DFT (PBE) predicts that AlGaLi2O4 (No. 20) (+2% biaxial strain in the (001) plane) has a volume of 11.4 Å³ per atom.

vdW-DF-C09 predicts that CrO4Ta (No. 31) (spins alternating (001) planes) has a largest spin moment on one atom of 2.475 μB.